First-principles data

K3MnCrO8 (space group R3m), n-type carriers | HSE06 with spin–orbit coupling (remark: The electrons are so heavy that they may hop rather than move in bands, which the calculation assumes) | Seebeck coefficient at 900 K (doping 1e+18 per cm³) -861 μV/K | Seebeck coefficient at 900 K (doping 1e+19 per cm³) -663 μV/K | Seebeck coefficient at 900 K (doping 1e+20 per cm³) -464 μV/K | Seebeck coefficient at 900 K (doping 1e+21 per cm³) -263 μV/K
AgNb(PO4)2 (space group C2/m), holes | HSE06 with spin–orbit coupling (remark: The holes are so heavy that they may hop rather than move in bands, which the calculation assumes) | Seebeck coefficient at 900 K (doping 1e+18 per cm³) 815 μV/K | Seebeck coefficient at 900 K (doping 1e+19 per cm³) 616 μV/K | Seebeck coefficient at 900 K (doping 1e+20 per cm³) 418 μV/K | Seebeck coefficient at 900 K (doping 1e+21 per cm³) 214 μV/K
BaB2S4 (space group Cc), free holes | r²SCAN with spin–orbit coupling | Seebeck coefficient at 900 K (doping 1e+18 per cm³) 812 μV/K | Seebeck coefficient at 900 K (doping 1e+19 per cm³) 614 μV/K | Seebeck coefficient at 900 K (doping 1e+20 per cm³) 416 μV/K | Seebeck coefficient at 900 K (doping 1e+21 per cm³) 217 μV/K
LiGeNbO5 (space group Pnma), n-type carriers | r²SCAN with spin–orbit coupling | Seebeck coefficient at 900 K (doping 1e+18 per cm³) -825 μV/K | Seebeck coefficient at 900 K (doping 1e+19 per cm³) -626 μV/K | Seebeck coefficient at 900 K (doping 1e+20 per cm³) -428 μV/K | Seebeck coefficient at 900 K (doping 1e+21 per cm³) -234 μV/K